Computed values

Crystal  Symmetry  Theory  Result
GaTa(PO$_4$)$_2$(SO$_4$)  Cc  r2SCAN + spin-orbit coupling  hole-band spin splitting 0.00 meV; SOC-induced conduction-band spin splitting 11 meV; spin-splitting coefficient α$_{CB}$ 0.12 eV Å
Rb$_2$BaThO$_4$  P2/m  r2SCAN + spin-orbit coupling  hole-band spin splitting 0.00 meV; valence-band spin-splitting strength α$_v$ 0.00 eV Å; SOC-induced conduction-band spin splitting 0.00 meV; spin-splitting coefficient α$_{CB}$ 0.00 eV Å
C$_8$H$_5$BrO$_4$  P-1  r2SCAN + spin-orbit coupling  hole-band spin splitting 0.00 meV; valence-band spin-splitting strength α$_v$ 0.00 eV Å; SOC-induced conduction-band spin splitting 0.00 meV; spin-splitting coefficient α$_{CB}$ 0.00 eV Å
BaGa$_2$Ge$_2$O$_8$  P2$_1$/c  r2SCAN + spin-orbit coupling  hole-band spin splitting 0.00 meV; valence-band spin-splitting strength α$_v$ 0.00 eV Å; SOC-induced conduction-band spin splitting 0.00 meV; spin-splitting coefficient α$_{CB}$ 0.00 eV Å